DFT results

| Compound | Symmetry | System | Method | Remark | Result |
|---|---|---|---|---|---|
| SrFeO6I | P312 | S substituting for I, 1 in 6 | HISS | not the ground state | total spin moment per cell 29 Bohr magnetons; largest local magnetic moment (spin contribution) 4.228 Bohr magnetons |
| (100) Cl5Cs2MoO surface | I4mm | thickness t = 14.3 Å | LDA | - | electron affinity 4.84 eV |
| CNS2Sc4 | P2/m | - | HISS | - | computed band-gap energy 0.00 eV |
| Ge2Ta | P3_212 | Ni_Ge center, substituted fraction x = 1/18 | r2SCAN | - | substitution energy 0.02 eV |
| Ga3V2 | P-1 | - | r2SCAN | - | density of states within about 0.4 eV of the Fermi energy 0.433 states/eV per atom |
| InAl7PAs7 | Cm | neutral P-on-As antisite (site 2 of 5), 32-atom cell, from the pure elements | PBEsol | - | formation energy E_f -0.21 eV |
| Al8NbTi3 | Cm | - | MACE-MPA-0 (machine-learned potential) | - | transverse wave speed cT in a polycrystalline solid 4.437 km s⁻¹; Debye characteristic temperature from elastic data 584.1 K |
| Al4Nb | Cm | - | r2SCAN | - | density ρ 3.981 g/cm3; mean NN distance 2.674 Å; lattice parameter a 5.359 Å; unit-cell edge length b 17.98 Å; c-axis length 5.302 Å; β angle of the conventional unit cell 100.3 deg |
| CGe14Sn | P3m1 | V_Ge^{0} center (site 13 of 14), supercell size: 48 atoms | HSE12s | - | density of states within about 0.4 eV of the Fermi energy 0.177 states/eV per atom |
| As2Ge3P | C2/m | atomically thin sheet, N = 2 layers | r²SCAN+rVV10 | - | electron affinity 3.97 eV |
| hexagonal B2Hf | - | Ti_Hf center, substituted fraction x = 1/8 | LDA | - | density of states within about 0.4 eV of the Fermi energy 0.106 states/eV per atom |
| (10-10) InZr3 surface | P6_3/mmc | thickness t = 10.8 Å | r2SCAN | - | γ_surf 1.76 J/m^2 |